Calculated properties

| formula | system | functional | remark | result |
|---|---|---|---|---|
| amorphous-phase SiO2, θ(F) = 4.1 nm⁻² | ligand transfer F* + Hhfac → hfac* + HF, which hands hfac to a top Si atom (originally bonded to 3 O and 1 F), surface unit cell of 1.45 nm² | HSE06-D3(BJ)//r²SCAN+rVV10 | not checked against measurements; one patch of a glass that a learned potential made | adsorption energy of the unreacted molecule (negative = exothermic) -0.60 eV; net reaction energy including product desorption, relative to the separated reactants 0.78 eV; ΔE_rxn (separated reactants → adsorbed products, before desorption) 0.49 eV; desorption energy (E_des) of the gas-phase product 0.28 eV |
| otherwise H-terminated Ge(110) | reaction Si2H6(g) → Si2H5* + H* (dissociative adsorption) at two bonded surface atoms (bare Ge and bare Ge), surface cell area 1.36 nm² | HSE06-D3(BJ)//r²SCAN+rVV10 with a ωB97M-V cluster correction | not checked against measurements | precursor-state adsorption energy before reaction (negative = bound) -0.55 eV; energy change on going from the separated reactants to the product -1.80 eV |
| H-covered Si(111) | reaction Si2H6(g) + H* → SiH3* + SiH4(g) (exchange with a surface group; the molecule's Si atom gives one of its own H atoms to the leaving group, and takes the surface's) at a surface Si atom, 1.15 nm² cell | HSE06-D3(BJ)//r²SCAN+rVV10 | not checked against measurements | precursor-state adsorption energy before reaction (negative = bound) -0.35 eV; overall reaction energy, from separated reactants to separated products -0.41 eV; ΔE_rxn from the separated reactants to the adsorbed products, prior to desorption -0.61 eV; E_des of the gaseous product 0.20 eV |
| otherwise hydrogen-covered silicon (001)-(2×1) surface | reaction BH3(g) → BH2* + H* (dissociative adsorption; BH2 goes to the Ge atom and H to the Si atom) at the two atoms of one dimer (bare Si and bare Ge), surface cell area 2.36 nm² | rev-vdW-DF2//r²SCAN+rVV10 | not checked against measurements | precursor-state adsorption energy before reaction (negative = bound) -1.74 eV |